Calculations on the reaction O-H* + HfCp2Cl2 → O-Hf(C5H5)2Cl* + HCl (HfCp2Cl2 = dichlorobis(cyclopentadienyl)hafnium) at a full inhibitor layer of (dimethylamino)trimethylsilane (bound by SiMe3(NMe2) + H* → SiC3H9* + C2H7N; 2.5 per nm²), less one molecule per cell, on amorphous HfO2 with 6.7 OH per nm² (1.19 nm² cell, gas at 10 Pa) with transition-state theory on HSE06-D3(BJ)//r2SCAN+rVV10 (remark: not checked against measurements; from a constrained structure, not a true saddle; one patch of a glass that a learned potential made; with estimated vibrations) yield a Arrhenius activation energy of the reaction from the adsorbed state (250 °C) of 1.47 eV, a log10 of the rate constant of the reaction from the adsorbed state in s⁻¹ (250 °C) of -0.8 and a log10 of the reaction probability per collision (250 °C) of -6.7.
With DD-RSH-CAM, we obtain for a substitutional tantalum impurity at the hafnium site in ordered Hf0.5Zr0.5O2 in No. 4 (an ordered alloy) (remark: this method missed its lab check) a highest stable charge of 1 e and a lowest stable charge of -3 e.
With r2SCAN+rVV10, we obtain for a C atom (bonded to 3 H and C) of intact adsorbed SiMe3(OEt) on amorphous Al2O3 with a surface OH density of 7.2 nm⁻² (coverage 0.90 per nm²) (remark: one small patch, and a learned potential made the glass; the surface is metastable, as it has a lower form) a bond length C-H of 1.09 Å, a bond length C-C of 1.51 Å and a height above the adsorbate-free surface's top heavy atom of 0.4 Å.
With CCSD(T)//PBE0-D3(BJ), we obtain for the gas-phase reaction WF6 + NH3 → WF5(NH2) + HF (remark: not checked against measurements; the barrier from the reactants' complex may be much higher) an activation enthalpy at 298 K (one step, from separated reactants) of 97.0 kJ/mol.